Mg2Ag3Cd3 in P-6m2 by r2SCAN meta-GGA => unit-cell parameter a 6.038 Å, lattice parameter c 4.793 Å, crystallographic density Dx 7.784 g/cm³, ⟨dNN⟩ 2.959 Å, shortest Mg–neighbor distance in the first coordination shell 2.951 Å, first-shell Mg bond distance (max.) 3.019 Å
CrNi5Cu2 in I4/mmm by r2SCAN meta-GGA => unit-cell parameter a 3.535 Å, lattice parameter c 14.00 Å, crystallographic density Dx 8.968 g/cm³, ⟨dNN⟩ 2.478 Å
SbAlCl6 in C2/m, -1% equibiaxial strain in (010) by HSE06+D3 => unit-cell parameter a 14.48 Å, b-axis lattice constant 11.69 Å, lattice parameter c 6.430 Å, crystallographic density Dx 2.354 g/cm³, ⟨dNN⟩ 2.206 Å, shortest Sb–neighbor distance in the first coordination shell 2.317 Å
Ag3Au5Al6 in Amm2, 2.5 GPa by r2SCAN meta-GGA => unit-cell parameter a 4.838 Å, b-axis lattice constant 4.837 Å, lattice parameter c 19.27 Å, crystallographic density Dx 10.83 g/cm³, ⟨dNN⟩ 2.647 Å, shortest Al–neighbor distance in the first coordination shell 2.579 Å
W3MoSe4Te4 in Cm, -1% uniaxial strain along [100] by r2SCAN+D3(BJ) => unit-cell parameter a 28.01 Å, b-axis lattice constant 3.418 Å, lattice parameter c 5.909 Å, crystallographic density Dx 8.843 g/cm³, ⟨dNN⟩ 2.592 Å, shortest Mo–neighbor distance in the first coordination shell 2.539 Å
Hf3ZrBi2P2 in P3m1 by r2SCAN meta-GGA => unit-cell parameter a 3.846 Å, lattice parameter c 13.39 Å, crystallographic density Dx 10.71 g/cm³, ⟨dNN⟩ 2.684 Å
LiAgCrO4 in I-4, +1.2% uniaxial strain parallel to [001] by HSE06 hybrid DFT => unit-cell parameter a 5.059 Å, lattice parameter c 8.215 Å, crystallographic density Dx 3.645 g/cm³, ⟨dNN⟩ 1.786 Å, shortest O–neighbor distance in the first coordination shell 1.636 Å, first-shell O bond distance (max.) 1.636 Å
Zr6CN5 in C2/m, -1% uniaxial strain parallel to [010] by r2SCAN meta-GGA => unit-cell parameter a 5.656 Å, b-axis lattice constant 9.682 Å, lattice parameter c 5.661 Å, crystallographic density Dx 7.149 g/cm³, ⟨dNN⟩ 2.283 Å, shortest Zr–neighbor distance in the first coordination shell 2.273 Å